{"compound": "4H-carborundum", "system": "complex formed by vanadium incorporated on the Si sublattice and a Si antisite on the C site, 4H polytype, charge -1, spin 1, on the quasi-cubic site of C and the quasi-cubic site of Si, about C3v symmetry, nucleus: V with 4 C at 2.00 to 2.42 Å and 4 Si at 2.28 to 2.65 Å, part of the defect and with the most spin", "method": "DD-PBE0 on HSE06 geometries", "remark": "transition-metal guests' couplings missed their lab check; the orbital term is left out, and may be large", "isotropic ⁵¹V hyperfine coupling a [MHz]": -53.8, "axial ⁵¹V hyperfine coupling b (A∥ = a + 2b) [MHz]": 36.8}
{"compound": "beta-trisilicon tetranitride", "space_group": "P6₃/m", "system": "vanadium incorporated on the Si sublattice, charge -2, spin 3/2, about Cs symmetry, nucleus: V with 4 N at 1.98 to 2.00 Å, part of the defect and with the most spin", "method": "PBEsol on HSE06 geometries", "remark": "transition-metal guests' couplings missed their lab check; the orbital term is left out, and may be large", "isotropic ⁵¹V hyperfine coupling a [MHz]": -76.0, "axial ⁵¹V hyperfine coupling b (A∥ = a + 2b) [MHz]": -18.8}
{"compound": "cubic yttrium sesquioxide", "space_group": "Ia3̄", "system": "vanadium incorporated on the Y sublattice, charge -1, spin 3/2, on the Y site with 6 O at a mean 2.28 Å, about S6 symmetry, nucleus: V with 6 O at 2.27 Å, part of the defect and with the most spin", "method": "r²SCAN on HSE06 geometries", "remark": "transition-metal guests' couplings missed their lab check; the orbital term is left out, and may be large", "isotropic ⁵¹V hyperfine coupling a [MHz]": -95.1, "axial ⁵¹V hyperfine coupling b (A∥ = a + 2b) [MHz]": 4.27}